Simulation summary

compound  space group  theory  mean distance from Pd to its 8 nearest neighbours [Å]
PdNi₂CoSi₈  #25  r2SCAN  2.450
Pb₈PtPd  #21  PBEsol  2.888